DFT results

Task: estimate the vdW-DF-cx result for the (101̄1) facet of palladium nickel silicide PdNi₂Si₄ (R3̄m, no. 166) (12.6 Å film).
Answer: average DOS within approximately ±0.2 eV of the Fermi level 0.373 states/eV per atom

Q: What does rev-vdW-DF2 give for a (101) surface slab of Ca-Ag-Zn compound Ca₅Ag₄Zn (about 7 Å thick ({510} on the underlying cubic axes), with Cu for the outermost Ag)?
A: The average DOS within approximately ±0.2 eV of the Fermi level is 0.604 states/eV per atom.

Task: estimate the HLE17 result for the zirconium niobium gallium carbide Zr₃NbGa₂C₂ (P3m1, no. 156).
Answer: average DOS within approximately ±0.2 eV of the Fermi level 0.397 states/eV per atom

Q: What does hybrid DFT (HSE06) give for the (112̄0) facet of Sc-Au-Ga compound ScAuGa (P6₃/mmc, no. 194) (8.8 Å film)?
A: The average DOS within approximately ±0.2 eV of the Fermi level is 0.405 states/eV per atom.

Task: estimate the hybrid DFT (HSE06) result for the (1 0 0) facet of Pt-Cu-Al compound PtCu₂Al (I4̄m2, no. 119) (5.6 Å film) (remark: doubtful).
Answer: average DOS within approximately ±0.2 eV of the Fermi level 0.247 states/eV per atom

Q: What does hybrid DFT (HSE06) give for the (1 0 0) facet of scandium titanium nitride Sc₄TiN₄ (I4/m, no. 87) (13.9 Å film)?
A: The average DOS within approximately ±0.2 eV of the Fermi level is 0.323 states/eV per atom.

Task: estimate the hybrid DFT (HSE06) result for the ruthenium palladium arsenide RuPdAs (F4̄3m, no. 216).
Answer: average DOS within approximately ±0.2 eV of the Fermi level 0.359 states/eV per atom and mean Fermi speed 7.979 10⁵ m/s

Task: estimate the HSEsol result for the (0 1 0) facet of vanadium hafnium niobium carbide VHf₂NbC₄ (C2/m, no. 12) (7.9 Å film).
Answer: average DOS within approximately ±0.2 eV of the Fermi level 0.212 states/eV per atom

Q: What does DFT-PBEsol give for the (112̄0) facet of Ba-Ni-Cu compound BaNiCu₂ (R3m, no. 160) (8.3 Å film)?
A: The average DOS within approximately ±0.2 eV of the Fermi level is 0.537 states/eV per atom.

Task: estimate the DFT-PBEsol result for the (0 0 1) facet of Ir-Rh-Al compound Ir₂RhAl₈ (Immm, no. 71) (17.1 Å film).
Answer: average DOS within approximately ±0.2 eV of the Fermi level 0.317 states/eV per atom

Q: What does MS-B86bl give for the tantalum nickel silicide TaNiSi (R3̄m, no. 166)?
A: The average DOS within approximately ±0.2 eV of the Fermi level is 0.527 states/eV per atom.

Q: What does vdW-DF-cx give for the V-Co-Pt-Pd compound VCoPtPd (I4̄m2, no. 119) (remark: doubtful)?
A: The average DOS within approximately ±0.2 eV of the Fermi level is 0.993 states/eV per atom, the mean Fermi speed is 2.558 10⁵ m/s, the spin polarisation near the Fermi level is -42.98 % and the largest on-site spin moment is 0.957 μ_B.

Q: What does hybrid DFT (HSE06) give for the hafnium titanium nitride HfTi₂N (Cmmm, no. 65)?
A: The average DOS within approximately ±0.2 eV of the Fermi level is 0.299 states/eV per atom and the mean Fermi speed is 4.842 10⁵ m/s.

Q: What does AM05 give for a (0001) surface slab of Mn-Bi compound Mn₂Bi₃ (about 9 Å thick, with Ti for the outermost Mn)?
A: The average DOS within approximately ±0.2 eV of the Fermi level is 0.662 states/eV per atom, the spin polarisation near the Fermi level is -29.60 % and the largest on-site spin moment is 3.157 μ_B.

Task: estimate the r²SCAN+SOC result for a (1 0 0)-oriented AgBiSTe surface (P4/nmm, no. 129) (7.0 Å film).
Answer: average DOS within approximately ±0.2 eV of the Fermi level 0.164 states/eV per atom

Q: What does mBEEF give for the (0 0 1) facet of Pd-Au-In compound Pd₆Au₅In (Immm, no. 71) (18.7 Å film) (remark: doubtful)?
A: The average DOS within approximately ±0.2 eV of the Fermi level is 0.460 states/eV per atom.